Computed values

Formula; System; Functional; Remark; Energy relative to the preferred form with site symmetry m-3m [eV]; Average Mo nearest-neighbor distance [Å]; Distance from Mo to its closest neighboring atom [Å]; Longest bond length around Mo [Å]; Displacement Δr of Mo relative to the host lattice site [Å]; Magnetic moment per impurity atom [μB]
Mo-substituted cubic SrTiO3 (Pm-3m) ([Mo] = 1.0×10²¹ cm⁻³, 6.25% of Ti sites); periodic array of neutral dopants, at the undoped r2SCAN lattice, a competing form, site symmetry 4/mmm; r²SCAN; not checked against measurements; -0.030; 1.971; 1.957; 1.999; 0.00; 2